neutral Cr atom interacting with a neutral Pt atom in vacuum, state: lowest found, energy reference: free atoms by scalar-relativistic CCSD(T) (remark: not checked against measurements; lacks spin-orbit coupling, which matters here; less sure, as one determinant describes the pair poorly) => E_int at R = 1.8 Å -0.328 eV, E_int at R = 2 Å -2.306 eV
bare Ge(100) in the p(2×2) buckled-dimer reconstruction, C atom (bonded to 3 H and Si; one of 3 alike) of intact adsorbed SiMe3(NMe2), at a coverage of 0.78/nm² by r2SCAN ΔSCF on r2SCAN+rVV10 geometries (remark: not checked against measurements) => ΔE_B(C 1s) relative to C bound to one Si and 3 H in gaseous (CH3)3SiN(CH3)2 -0.13 eV, initial-state contribution to the C 1s core-level shift relative to C bonded to 3 H and Si in gas-phase SiMe3(NMe2) 1.42 eV, C 1s XPS shift, final-state part (ref. C bonded to 3 H and 1 Si in SiMe3(NMe2) gas) -1.55 eV
reaction Fe(CO)(NO)₂(g) → Fe(NO)₂(g) + CO(g) by ωB97M-V//ωB97X-D3(BJ) (remark: not checked against measurements; spin-contaminated) => D_0 0.84 eV
one Hf atom on free-standing monolayer 1H-WS2 with a vacancy of one W and all its six S neighbours by HSE06+rVV10 on r2SCAN+rVV10 geometries (remark: not checked against measurements; the empty opening is metastable; leaving the opening costs more) => cross-layer diffusion barrier starting at the landing site 0.21 eV
TaI₂ adsorbed on the N-terminated (101̄1) surface of ε-TaN by optB88-vdW//rev-vdW-DF2 (remark: the same calculation in rev-vdW-DF2 missed its lab check; some starts fell apart, so it may be short-lived) => formation energy relative to Ta(s), HI(g) and H₂(g) -3.97 eV
gas-phase electron-impact dissociative ionization MnBr₃ + e⁻ → Br⁺ + MnBr₂ + 2e⁻ by PBE0-D3(BJ)//ωB97X-D3(BJ) (remark: not checked against measurements) => thermochemical threshold at 0 K 13.01 eV
Si vacancy with added H near the interface of HfO2/SiO2 on Si0.75Ge0.25(001) strained to Si, 3.1 Å into the Si₀.₇₅Ge₀.₂₅ from interface 1, its upper (001) face against SiO₂ by r²SCAN (remark: one site in one model; shallow levels aren't counted; a charge that is stable in HSE06 wasn't tried in r2SCAN) => q(E_F = E_VBM), Si₀.₇₅Ge₀.₂₅ 0.00 e, thermodynamically stable charge state at E_F = E_CBM in Si₀.₇₅Ge₀.₂₅ -1 e
*AlH(CH₂CHCH₂) → *Al(CH₂CHCH₂) + *H on the Al/Ni-terminated NiAl(110) facet by harmonic transition-state theory on optB88-vdW//rev-vdW-DF2 (remark: the same calculation in rev-vdW-DF2 missed its lab check on barriers) => 200 °C forward rate constant, log10(k/s⁻¹) 12.3, 300 °C forward rate constant, log10(k/s⁻¹) 12.5, 400 °C forward rate constant, log10(k/s⁻¹) 12.6, lg(k_rev/s⁻¹) at 300 °C, site-normalised, unit coverages 11.5
gaseous MoO(OSiCl(OSiH3)2)Cl3 by ωB97X-D3(BJ) => dipole moment μ 2.42 D
clean Sc₂O₃(111) surface of the bixbyite phase, top Sc atom (originally bonded to 5 O) carrying 3 HCOO (the surface has 3 H on its O atoms), surface unit cell of 1.67 nm² by r2SCAN+rVV10 (remark: a state may be metastable) => Bader charge q of the scandium atom 2.11 e, summed ligand Bader charge -2.42 e, outward displacement Δz of the scandium atom 1.57 Å, shortest bond distance from the Sc atom to the surface 1.90 Å, remaining back-bond count of the Sc atom to the surface 3
hydroxylated monoclinic HfO2(-111), with 2.3 terminal OH and 2.3 bridging OH per nm², Hf atom (in Br3Hf; bonded to 3 Br, and to 3 O of the surface) of the adsorbed product of the step O-H* + HfBr4 → O-HfBr3* + HBr, coverage 0.76 per nm² by PBEsol ΔSCF on r2SCAN+rVV10 geometries (remark: its lab check passed, but had no case like this; the product may have lower forms; less sure for a transition metal in a compound) => Hf 4f7/2 binding energy shift relative to the substrate peak 0.46 eV
amorphous In-Ga mixed oxide with a molar In-to-Ga ratio of 3:1, O atom (neighbours Ga at 1.90 Å (which has 4 O), In at 2.11 Å (5 O), In at 2.25 Å (6 O), In at 2.33 Å (6 O)), non-defective cell, melt-quench realization 3 by r²SCAN (remark: not checked against measurements; a learned potential made the glass) => ΔE_B(O 1s, initial state) with respect to the pristine-film O average 0.42 eV
antiparallel HfSe₂ homobilayer with an interlayer registry midway between AbC AcB and AbC BaC, anion sites in capitals, lowest plane first, at a biaxial strain of -2% by optB86b-vdW (remark: not checked against measurements; rough, as the gap is nearly or fully closed; sensitive to the choice of valence shells) => stacking energy with respect to AbC AcB 12.57 meV per unit cell, vdW gap d_vdW (atomic plane to atomic plane) 3.190 Å
amorphous In-Ga-Zn oxide (In:Ga:Zn = 2:1:1), O atom (bonded to 4 In; 3.84 Å from the defect) at interstitial H (charge -1; as H on metal; nearest metals In at 1.8 Å, Ga at 2.4 Å, In at 2.6 Å, In at 3.2 Å and Zn at 3.4 Å) by r²SCAN (remark: not checked against measurements; a learned potential made the glass; usually not the lowest form at this charge; includes a lasting rearrangement of the glass; without the cell's charged background, about 0.2 eV higher per unit of positive charge; with the core hole its sign may differ) => ΔE_B(O 1s, initial state) with respect to the pristine-film O average 0.00 eV, initial-state O 1s core-level binding energy shift relative to the same atom in the defect-free structure -0.03 eV
gas-phase reaction Ru(tmm)(CO)2 + SiH3NHSiH3 → RuH(N(SiH3)2)(tmm)(CO)2, second reactant: a molecular model of an imide bridge; surface modeled: silicon nitride; tmm: trimethylenemethane by ωB97X-D3(BJ) (remark: the pair has a much lower bound form, so the molecule may stay on the site instead; a species has a lower, rearranged form; a species is a high-lying triplet, not what would really form) => reaction entropy change ΔS at 298 K and a pressure of 1 bar -161.8 J/(mol K), vibrational zero-point term in Δ_rH -12.9 kJ mol⁻¹
the reaction CNH2* → NH2* + C* on Al/Co-terminated CoAl(110) by rev-vdW-DF2 => carbon-nitrogen distance in the activated complex (bond being broken) 2.27 Å, ν_imag of the transition state (magnitude, slab frozen) 186 cm^-1, net Bader charge of the adsorbate at the transition state -1.50 e, ZPVE correction to the forward barrier height -0.08 eV